## monoclinic HfO$_{2}$ (P2$_{1}$/c, No. 14), Mn substituting for Hf (MnHf), net spin 4 μB at charge -1 and 5 μB at charge -2
HSE06 results
remark: the host also self-traps holes; such values missed their lab check
full width at half maximum of the emission band at 0 K for hole capture at charge -2: 0.50 eV